According to r2SCAN with hybrid band edges, amorphous Ta0.6La0.4O2.1 on AlGaAs2 (remark: a learned potential made the glass; this method failed its lab check) has an electron injection barrier of 1.019 eV and a hole injection barrier of 3.111 eV.

At the r2SCAN+rVV10 level, a Ba2HfS4(110) [I4/mmm]/La2Zr2O7(110) [Fd-3m] junction shows an ideal work of separation of 0.77 J m-2, a shortest interatomic distance across the interface of 1.94 Å and an interface dipole (ID) of 1.27 eV.

According to r2SCAN meta-GGA, the Ti3AlC2/AlGaSb2(001) interface has an interface energy E_int of 0.89 J m-2.

At the r2SCAN with HSE06 band edges level, the TaNi3/F-terminated diamond(111) interface (remark: this method failed its lab check) shows an E_c − E_F at the interface of 1.12 eV and an E_F − E_v at the interface of 4.18 eV.

At the r2SCAN with HSE06 band edges level, PtAl2 on Si(111) (remark: this method failed its lab check) shows an E_c − E_F at the interface of 0.76 eV and an E_F − E_v at the interface of 0.36 eV.

At the r2SCAN+rVV10 with HSE06 band edges level, a ZnSnP2(110) [I-42d]/Si3Ge(112) [P-4m2] [diamond structure (110)] junction, coincidence cell 3 (remark: not checked against measurements) shows a barrier height for holes going from ZnSnP2 to Si3Ge of -0.44 eV and a barrier height for electrons going from Si3Ge to ZnSnP2 of 0.45 eV.

According to r2SCAN meta-GGA, the GdSi/Si(100) interface has an interface energy E_int of 0.80 J m-2.

At the r2SCAN+rVV10 level, the YPO4(100)–Au(001) interface shows an interfacial distance of 2.19 Å.